First-principles data

According to DFT-r2SCAN, a freestanding 0.21 nm (01-12) film of Pt<sub>2</sub>Al<sub>3</sub> (P-3m1) (3-monolayer film, J ∥ [2-1-10], 300 K) (remark: not checked against measurements) has a ballistic conductance per width of 3.65 G₀/nm, a ballistic conductance per cross-sectional area of 1.34 ×10¹⁵ S/m², a ratio to the bulk's ballistic conductance per area of 2.77 and a ratio to the bulk's conductivity (at the same constant relaxation time) of 3.37. According to DFT-r2SCAN, a freestanding 0.64 nm (100) film of ditungsten nitride (I4<sub>1</sub>/amd) (3-monolayer film, J ∥ [010], 300 K) (remark: not checked against measurements) has a ballistic conductance per width (Fermi level shifted by -0.2 eV) of 4.94 G₀/nm, a ballistic conductance per width (Fermi level shifted by -0.1 eV) of 5.60 G₀/nm, a ballistic conductance per width (Fermi level shifted by +0.1 eV) of 5.12 G₀/nm and a ballistic conductance per width (Fermi level shifted by +0.2 eV) of 5.63 G₀/nm. At the PBEsol + non-self-consistent spin-orbit coupling on rescaled r2SCAN geometries level, a freestanding 0.78 nm (111) film of OsAl (Pm-3m) (9-atomic-layer slab, Al termination on both surfaces, 300 K, current ∥ [10-1]) (remark: not checked against measurements) shows a ballistic conductance per width of 7.46 G₀/nm, a ballistic conductance per cross-sectional area of 0.743 ×10¹⁵ S/m², a ratio to the bulk's ballistic conductance per area of 0.594 and a ratio to the bulk's conductivity (at the same constant relaxation time) of 0.293. According to RPBE on rescaled r2SCAN geometries, a free-standing 1.09 nm thick (110) film of Ru2Al3 (I4/mmm) (5 atomic layers, 300 K, current along [1-10]) (remark: not checked against measurements) has a ballistic conductance per width of 6.67 G₀/nm, a ballistic conductance per cross-sectional area of 0.469 ×10¹⁵ S/m², a ratio to the bulk's ballistic conductance per area of 0.937 and a ratio to the bulk's conductivity (at the same constant relaxation time) of 0.657.